Computed values

According to DFT-LDA, a silicon-on-germanium substitution in Zr3CuAl3Ge2 (P-62m) (on 1 of 6 sublattice sites) (remark: doubtful: it includes the strain energy of another functional's geometry) has a substitution energy E_sub of -0.17 eV.